Computed values

Formula; Space group; Case; Method; Vacuum work function [eV]
(100)-oriented Fe5Si2B surface; I4/mcm, tetragonal; -; r2SCAN; 4.64
(201)-oriented Ti6PtIn surface; Pm-3, cubic; -; r2SCAN; 3.89
(0001)-oriented Sc2NbNi9 surface; P6_3/mmc, hexagonal; spin polarization neglected; r2SCAN; 4.53
(103)-oriented Ba3Gd2O7 surface; I4/mmm, tetragonal; -; r2SCAN; 3.34
(211)-oriented YTh2Si2 surface; P4/mbm, tetragonal; -; r2SCAN; 3.19
(010)-oriented Mn2Pd3 surface; Cmmm, orthorhombic; -; r2SCAN; 4.43
(21-31)-oriented Hf3Nb2Ga3 surface; P6_3/mcm, hexagonal; -; r2SCAN; 4.13
(010)-oriented Y2CuSe surface; Cmcm, orthorhombic; -; r2SCAN+rVV10; 3.22
(001)-oriented Mn2RuAl3 surface; Pmma, orthorhombic; -; r2SCAN; 4.69
(131)-oriented Cr5Ga surface; Cmmm, orthorhombic; -; r2SCAN; 4.67
(01-18)-oriented Ni3Ir2 surface; R-3m, rhombohedral; -; r2SCAN; 4.91
(10-11)-oriented Pt3Te2 surface; R32, rhombohedral; -; r2SCAN+rVV10; 4.58